Formula & Space group & Theory & Remark & Result \\
\hline
K3Mo2Br9 & P63/m & an independent-particle absorption spectrum (r2SCAN+U+rVV10) & - & photovoltaic efficiency limit for an absorber thickness of 30 nm 0.4 % \\
DySb₃S₆ & P2₁/m & an independent-particle absorption spectrum (r2SCAN+rVV10, shifted to HSE06's gap) & 4f levels left out & photovoltaic efficiency limit for an absorber thickness of 30 nm 12.8 %; calculated energy of the absorption threshold above the fundamental gap 0.09 eV; birefringence Δn at 589 nm 0.752; n at 589 nm 4.19 \\